Computed values

DFT (r2SCAN) predicts that BaCuZnAs2 (barium copper zinc arsenide) [I-4m2, no. 119] has a formation energy of -0.69 eV per atom.
DFT (r2SCAN) predicts that intermetallic CoNi [P-6m2, no. 187] has a formation energy of 0.01 eV per atom.
DFT (r2SCAN) predicts that Y3Sc9Ge4 (yttrium scandium germanide) [P4mm, no. 99] has a formation energy of -0.57 eV per atom.
DFT (r2SCAN) predicts that D019 WIr3 [P63/mmc] has a formation energy of -0.37 eV per atom.
r2SCAN+rVV10 gives Na3La2Sb3 (sodium lanthanum antimonide) [R-3m, no. 166] a formation energy of -0.99 eV per atom.
DFT (r2SCAN) predicts that Sr2Mg3H10 (strontium magnesium hydride) [C2/m, no. 12] has a formation energy of -0.44 eV per atom.
As measured, K3W2Cl9 (P63/m) has a formation enthalpy of -2355 kJ/mol (298 K, combustion and solution calorimetry). DFT (r2SCAN) predicts that tripotassium nonachloroditungstate (K3W2Cl9) [P63/m, no. 176] has a formation energy of -1.56 eV per atom.
r2SCAN+rVV10 predicts that Cr2Cs9H5P4 [C2/m, no. 12] has a formation energy of -0.37 eV per atom.
r2SCAN+rVV10 predicts that RbTlO (rubidium thallium oxide) [C2/m, no. 12] has a formation energy of -1.11 eV per atom.
hybrid DFT (HSE06) predicts that Sr3Ga2P4 (strontium gallium phosphide) [C2/c, no. 15] has a formation energy of -0.99 eV per atom.
r2SCAN+U predicts that PbMnFe4O8 (lead manganese iron oxide) [P31m, no. 157] has a formation energy of -1.63 eV per atom.
DFT (r2SCAN) gives intermetallic TiCu4Be [P63mc, no. 186] a formation energy of -0.09 eV per atom.
DFT (r2SCAN) predicts that CsLa2Br5 [I4/mcm] has a formation energy of -2.05 eV per atom.
r2SCAN+rVV10 predicts that In2ZrI6 (indium zirconium iodide) [P4/mnc, no. 128] has a formation energy of -0.81 eV per atom.
DFT (r2SCAN) predicts that Ba2MnTiO6 (barium manganese titanium oxide) [R-3m, no. 166] has a formation energy of -2.98 eV per atom.
As measured, Mn2O3 (phase not stated) has a formation enthalpy of -232.7 kcal/mol. r2SCAN+U+rVV10 predicts that Mn2O3 [Fdd2] has a formation energy of -1.96 eV per atom.